compound; system; method; remark; result
CH3C(O)CHCCH2 adsorbed on Al/Ir-terminated IrAl(110); -; optB88-vdW//rev-vdW-DF2; the same calculation in rev-vdW-DF2 missed its lab check; "adsorption energy (negative if bound) -2.74 eV; formation energy (against CH4(g), H2O(g) and H2(g)) 4.41 eV"
low-density amorphous InGaZnO₄ (4.75 g/cm³); "In atom (bonded to 4 O and 1 H; to 6 O without the defect; 1.91 Å from the defect) at an O vacancy holding one H (charge -1; as H on metal; the missing O was bonded to 1 In and 3 Zn; nearest metals Zn at 1.7 Å, In at 2.0 Å, Zn at 2.3 Å, Zn at 3.1 Å and Zn at 3.2 Å)"; r2SCAN meta-GGA; "such values missed their lab check, which had only other elements; a learned potential made the glass; it may ionize in a larger cell; metals trap two of the electrons, and in HSE06 such forms are almost never as stable as charge +1"; "quadrupole coupling C_Q of ¹¹⁵In -163 MHz; field-gradient asymmetry η 0.68"